First-principles data

transition state for conversion of BBr$_{3}$ and PH$_{3}$ into BBr$_{2}$PH$_{2}$ and HBr by homogeneous vapor-phase protonolysis, along the singlet reaction coordinate | ωB97X-D3(BJ) | imaginary frequency ν‡ (absolute value) 985 1/cm | r(Br–P) for the extra bond linking the two reactants 3.00 Å | Mayer bond order of the additional Br–P bond between the two reactants 0.13 | Hirshfeld group charge Q of the atoms originating from the first reactant -0.22 e
transition state for conversion of RuHCl$_{3}$ and H$_{2}$ into RuH$_{2}$Cl$_{2}$ and HCl by homogeneous vapor-phase protonolysis, along the singlet reaction coordinate | ωB97X-D3(BJ) | imaginary frequency ν‡ (absolute value) 401 1/cm | r(Ru–H) for the extra bond linking the two reactants 1.65 Å | Mayer bond order of the additional Ru–H bond between the two reactants 0.52 | bond length d_H–H of the additional intermolecular bond between the reactants 0.99 Å | Mayer bond order of the additional H–H bond between the two reactants 0.39 | Hirshfeld group charge Q of the atoms originating from the first reactant -0.09 e